DFT results

the protolysis reaction TaI5(g) + CH3CH(CH3)OH(g) → Ta(CH3CH(CH3)O)I4(g) + HI(g) was studied in ωB97M-V//ωB97X-D3(BJ), where its Eckart tunnelling factor κ at 100 °C for the highest TS equals 1, its Eckart tunnelling factor κ at 200 °C for the highest TS equals 1, its Eckart tunnelling factor κ at 300 °C for the highest TS equals 1 and its Eckart tunnelling factor κ at 400 °C for the highest TS equals 1.
Within r²SCAN, La(Hf)-Ti(Hf) in ordered Hf0.5Zr0.5O2 (space group Pc) (ordered alloy, ground-state structure in each charge state) (remark: the pair may not be bound; its two charges lie on unlike sites or axes; not checked against measurements) is found to have a charge-state transition level (-2/-3) referenced to the VBM of 4.35 eV, a pressure coefficient of ε(-2/-3) − EV of 22 meV/GPa and a pressure dependence of the (-2/-3) level depth below EC, d(EC − ET)/dP of -9 meV/GPa.
Within PBEsol with a finer k-mesh on r²SCAN+rVV10 geometries, a short-circuited Mo(110)/HfO2(001)/Mo(110) capacitor with a polar Pca2_1 film (film of 8 cation layers, bcc Mo adopting the film's in-plane lattice, abrupt interfaces, one polarization domain, polarization with cubic fluorite as the zero, top-interface outermost cations each with 1/2 O less and 1/2 N more, P oriented toward the top interface) (remark: not checked against measurements; includes any change in the interface's reconstruction) is found to have an energy change from the stoichiometric interface (relative to O2 and N2 at 0 K, uncorrected) of 1.93 eV per O replaced.
Within r²SCAN, carbon diffusing along a symmetric Σ3 (112)[1-10] tilt boundary in FCC rhodium (remark: this method missed its lab check) is found to have an Ea along [1-10], with any defect formation energy included of 0.47 eV, an Ea along [11-1], with any defect formation energy included of 1.83 eV, an activation energy in the easiest direction minus the bulk value of -1.15 eV and a lowest grain-boundary diffusion activation energy relative to bulk, including the segregation energy of -1.60 eV.
Within r²SCAN+rVV10//rev-vdW-DF2, RhF6 on the Si-terminated RhSi(011) surface (MnP type, axes b < a < c) with a precoverage of 12.6 Si per nm² (1.58 nm² surface supercell) (remark: the same calculation in rev-vdW-DF2 missed its lab check on clean surfaces; the surface itself rearranges; the layer rearranges into a higher form than its reference, and a lower one may exist; an adsorbed state may be short-lived; it may split as it lands; the search may have missed a lower arrangement of the layer) is found to have an adsorption energy (negative values indicate binding) of -8.54 eV.
Within harmonic transition-state theory on optB88-vdW//rev-vdW-DF2, the reaction Ru(CH2CHCH2)2(cod)* → Ru(CH2CHCH2)2* + cod* on Ru(0001) precovered with 10.1 H per nm² (1.59 nm² cell, cod: 1,5-cyclooctadiene) (remark: the same calculation in rev-vdW-DF2 missed its lab check on clean surfaces' barriers; the search may have missed a lower arrangement of the layer; DFT didn't follow the whole path; may be too fast, as any rise to the separated fragments isn't counted) is found to have a lg(k_fwd/s⁻¹) at 200 °C of -3.8, a lg(k_fwd/s⁻¹) at 300 °C of -0.7, a lg(k_fwd/s⁻¹) at 400 °C of 1.5 and a log10(sr) at 300 °C, with sr the reactive sticking coefficient without blocking by the layer of -6.2.
Within r²SCAN, W(Hf)-H(i) in baddeleyite-type HfO2 (total spin moment of 2 μB in the +1 charge state and 1 μB in the 0 charge state, with a metastable structure in the +1 charge state) (remark: the spin is unsure; a lower electronic state was found; one vibration describes it poorly; from an extrapolated curve; such values missed their lab check) is found to have a Huang–Rhys factor in charge state 0, starting from the geometry of charge state +1 of 36.
Within r²SCAN with half a core hole, the mean spectrum of 8 random O atoms in amorphous In-Ga-Zn oxide (In:Ga:Zn = 2:2:1) (defect-free, quenched sample 8, 1 eV broadening, energy scale calibrated to ZnO's measured peak) (remark: such values missed their lab check; a learned potential made the glass) is found to have an O K-edge onset energy (σ = 0.25 Mb) of 531.96 eV, a centroid energy of the O K-edge absorption spectrum between 528 and 548 eV of 538.86 eV, an O K-edge XAS peak position (1st of 2 peaks) of 534.3 eV and an energy of the 2nd of 2 peaks in the O K-edge XANES of 538.4 eV.